Task: estimate the r2SCAN on r2SCAN+rVV10 geometries result for a Si atom (in C4H12NSi; bonded to 2 H and N, and to Ge of the surface) of the adsorbed product of the step SiH2(NEt2)2 → SiH2(NEt2)* + NEt2* on bare Ge(100), with buckled dimers (p(2×2)) (coverage 0.78 per nm²) (remark: the product may have lower forms).
Answer: Bader charge of Si (ground state) 2.29 e, Bader charge of Si (with the core hole, counting its charge) 1.50 e and adsorbate's gain of Bader electrons with the core hole (which overstates the charge transfer) 0.73

Task: estimate the r²SCAN result for an extra Si atom in amorphous Ru80P20 (relaxed from the largest voids, mean over sites) (remark: a learned potential made the glass).
Answer: Bader charge of Si (at rest) 0.97 e, Bader volume of Si (at rest) 9.0 Å³, magnetic moment of Si (at rest) 0 μB and distance from Si to its nearest atom (at rest) 2.33 Å

Task: estimate the r2SCAN on r2SCAN+rVV10 geometries result for a Si atom (bonded to 2 H and 2 I) of intact adsorbed SiH2I2 on beta-Si3N4 (0001) (clean surface) (surface concentration Γ = 0.67 nm⁻²) (remark: the surface is metastable, as it has a lower form; at best metastable, as a reacted form is lower).
Answer: Bader charge of Si (ground state) 2.22 e, Bader charge of Si (with the core hole, counting its charge) 0.94 e and adsorbate's gain of Bader electrons with the core hole (which overstates the charge transfer) 0.37

Q: What does r2SCAN on r2SCAN+rVV10 geometries give for a surface Si atom (bonded to 3 Ge, and to C of the adsorbate; 0.4 Å below the adsorbate-free surface's top heavy atom) beside reacted ZnEt2 (split into C2H5Zn (on Ge) and C2H5 (on Si)) on buckled-dimer Si0.5Ge0.5(100)p(2×2) surface without adsorbates (surface concentration Γ = 0.82 nm⁻²) (remark: one random arrangement of the alloy; other products may be lower)?
A: The Bader charge of Si (ground state) is 1.04 e and the Bader charge of Si (with the core hole, counting its charge) is -0.01 e.